Ba₂Rh in P-3m1
functional: DFT (PBEsol)
energy of formation: -0.13 eV/atom

Rb₂CaZn₂Se₄(010) surface in C2/m, 6.2 Å film
functional: HSE06 hybrid DFT
mean distance to the nearest neighbour: 2.648 Å
distance between the film's outermost nuclei: 4.391 Å
shortest distance between two atoms: 2.247 Å

Mo₂V₃Co in R-3m
functional: DFT (PBEsol)
density of states within about 0.4 eV of the Fermi level: 1.300 states/eV per atom
shear modulus (Hill average): 77.88 GPa
Young's modulus (Hill average): 211.0 GPa
elastic constant C11: 346.7 GPa
elastic constant C12: 175.8 GPa
elastic constant C13: 182.1 GPa

RuI3 in P63/mcm, neutral O interstitial, 24-atom cell
functional: r2SCAN+D3(BJ)
remark: doubtful: the cells may differ in a second way, such as a distortion that only some of them made, so their differences needn't come from the stated change
density of states within about 0.4 eV of the Fermi level: 0.553 states/eV per atom

CaNi2Ga in P63/mmc, (11-20) surface, 10.2 Å film
functional: r2SCAN meta-GGA
surface energy: 1.43 J/m2

Sn₃Te in P4/mmm, Sb replacing Sn (next to 4 Sn and 2 Te), 1 in 24
functional: DFT (PBEsol)
density of states within about 0.4 eV of the Fermi level: 0.452 states/eV per atom

HfTiVSe6, neutral Se vacancy (next to 2 Hf and 1 Ti) in a sheet, 27-atom cell
functional: r2SCAN meta-GGA
spin polarisation near the Fermi level: 84.26 %
net spin moment of the cell: 5 μB
largest spin moment on one atom: 1.767 μB

Mn₂Pd₃(001) surface in I4/mmm, 15.5 Å film
functional: BLYP
remark: not the ground state
net moment: 1.79 μB/atom

InGa3Te3S in P3m1, neutral Te interstitial, 32-atom cell, from the pure elements
functional: PBEsol+D3
remark: doubtful: it includes the strain energy of another functional's geometry
defect formation energy: 1.42 eV

FeNiPt in Cmcm
functional: GAM
density of states within about 0.4 eV of the Fermi level: 0.737 states/eV per atom
spin polarisation near the Fermi level: -60.77 %
largest spin moment on one atom: 3.198 μB

Sc8Te3Se9 in C2
functional: HSE06 hybrid DFT
volume: 25.6 Å³/atom

YNi₂GeP in I4mm, As replacing Ge, 1 in 5
functional: r2SCAN meta-GGA
lattice constant a: 3.932 Å
lattice constant c: 9.625 Å
mean distance from the doped site to its 5 nearest neighbours: 2.385 Å
change in volume per atom: -0.004 %

Ag₂Cu₃ in P4₂/m, Cd replacing Cu (next to 6 Ag and 6 Cu), 1 in 18
functional: r2SCAN meta-GGA
density of states within about 0.4 eV of the Fermi level: 0.276 states/eV per atom

Hf₃NbC₂Si₂(11-20) surface in P3m1, 8.0 Å film
functional: DFT (PBEsol)
density of states within about 0.2 eV of the Fermi level: 0.441 states/eV per atom

TiMnGaC in P-6m2
functional: PBEsol+DMFT
largest lasting moment of a d shell in the paramagnet: 1.095 μB
largest instantaneous moment of a d shell: 2.221 μB

MgMnSi in P4/nmm
functional: HSE06 hybrid DFT
remark: doubtful: the result may owe much to the strain of another method's geometry
net moment: 1.08 μB/atom